Calculated properties

compound	space group	functional	remark	ΔE_mix vs. P2/m ZrTiSe4 and P2/m ZrTiS4 [meV/atom]
Zr2Ti2Se5S3	Cm	GFN1-xTB (tight binding)	doubtful: it includes the strain energy of another functional's geometry	-44.97